r2SCAN+D3(BJ) gives BeZnSeTe in Pmm2 ((010) plane strained biaxially by -1%) a ΔE vs. the undeformed cell of 2.206 meV atom⁻¹ and an avg. in-plane stress (+ = tension) of -1.386 GPa.
r2SCAN gives In2Al5As4Sb3 in R3m a lattice parameter a of 4.246 Å, a unit-cell edge length c of 73.05 Å, a theoretical density of 4.498 g cm⁻³, a mean nearest-neighbour distance of 2.541 Å, a distance from antimony to the closest atom in its first coordination shell of 2.630 Å and a distance from Sb to its farthest first-shell neighbor of 2.809 Å.
MS-B86bl gives MoCo5Si4 in P4/mmm (lattice fixed to that of MoRu5Si4) a net magnetization of 0.4 μ_B/atom.
r2SCAN+D3(BJ) gives C12H10Cl2CdN2O4 in P-1 (remark: doubtful) an electron band mass of 5.83 m_e.